Q: What does r²SCAN+rVV10 give for the 237Np Mössbauer effect in Na2CaNpSe4 [P2/m, No. 10]?
A: The Np Mössbauer shift δ (w.r.t. NpAl2) is 0.00 mm/s.

Q: What does r2SCAN meta-GGA give for the 237Np Mössbauer effect in Ca2MgNpO6 [P2_1/c, No. 14]?
A: The Np Mössbauer shift δ (w.r.t. NpAl2) is -64 mm/s.

Q: What does r²SCAN+rVV10 give for the 237Np Mössbauer effect in K3AgNp2Se6 [C2/m, No. 12]?
A: The Np Mössbauer shift δ (w.r.t. NpAl2) is 2 mm/s.

Q: What does r2SCAN meta-GGA give for the 237Np Mössbauer effect in EuNpO4 [C2/c, No. 15]?
A: The Np Mössbauer shift δ (w.r.t. NpAl2) is -30 mm/s.